DFT results

Pd2PtZn2O8 [No. 12] was studied in r²SCAN, where its alloy formation enthalpy from the C2/m parent compounds Pd3Zn2O8 and Pt3Zn2O8 equals -1.072 meV atom⁻¹.